First-principles data

crystal & system & method & remark & trap energy E_T − E_v in GaN band-edge reference, vertical transition 0 → -1 [eV] & relaxation energy after the vertical transition from charge 0 to -1 [eV] & ΔQ between the relaxed geometries of charge states 0 and -1 [amu^½ Å] \\
\hline
Ga_Si near the interface of the Si₃N₄-capped polar faces of GaN & 5.0 Å into the amorphous Si3N4 from interface 2, the N face, (000-1), of GaN against Si3N4, at a site bonded to 4 N & HSE06 & one site in one model; this method missed its lab check; includes rebonding & 3.41 & 1.25 & 8.9 \\